{"compound": "Sr5Sn2Sb", "space_group": "I4/mcm", "method": "DFT (r2SCAN)", "average Sr Bader charge [e]": 1.28, "average Sn Bader charge [e]": -1.93, "average Sb Bader charge [e]": -2.20}
{"compound": "KCePuS4", "space_group": "Imma", "method": "r²SCAN+rVV10", "average K Bader charge [e]": 0.83, "average Ce Bader charge [e]": 1.96, "average Pu Bader charge [e]": 1.95, "average S Bader charge [e]": -1.19}
{"compound": "Mg14CoBi", "space_group": "P-6m2", "method": "DFT (r2SCAN)", "average Co Bader charge [e]": -3.84, "average Bi Bader charge [e]": -2.51}
{"compound": "YZr2Cu", "space_group": "P4mm", "method": "DFT (r2SCAN)", "average Zr Bader charge [e]": 0.15}
{"compound": "C20H14I2N4O2", "space_group": "P-1", "method": "r²SCAN+rVV10", "average H Bader charge [e]": 0.12}
{"compound": "Rb2KEuCl6", "space_group": "R-3m", "method": "r²SCAN+rVV10", "average Rb Bader charge [e]": 0.90, "average K Bader charge [e]": 0.85, "average Eu Bader charge [e]": 2.00, "average Cl Bader charge [e]": -0.78}
{"compound": "Mg14HfZn", "space_group": "Amm2", "method": "DFT (r2SCAN)", "average Mg Bader charge [e]": 0.50}
{"compound": "CeAc2CuS5", "space_group": "Cmc2_1", "method": "DFT (r2SCAN)", "average Ce Bader charge [e]": 1.84, "average Cu Bader charge [e]": 0.42, "average Ac Bader charge [e]": 2.07, "average S Bader charge [e]": -1.28}
{"compound": "BaMg9In2", "space_group": "I4_1/amd", "method": "DFT (r2SCAN)", "average Mg Bader charge [e]": 0.70}
{"compound": "CeCuAl3", "space_group": "I4mm", "method": "DFT (r2SCAN)", "average Ce Bader charge [e]": 1.34, "average Cu Bader charge [e]": -2.37, "average Al Bader charge [e]": 0.34}
{"compound": "Mn4Al11", "space_group": "P-1", "method": "DFT (r2SCAN)", "average Al Bader charge [e]": 0.90}
{"compound": "RuVSe4", "space_group": "P1", "method": "r²SCAN+rVV10", "average Ru Bader charge [e]": 0.37, "average V Bader charge [e]": 1.39, "average Se Bader charge [e]": -0.44}